Compound	Symmetry	Case	Functional	Calculated energy gap [eV]
Ga2B3N3P2	I-4m2	at 3 GPa	HSE06	0.00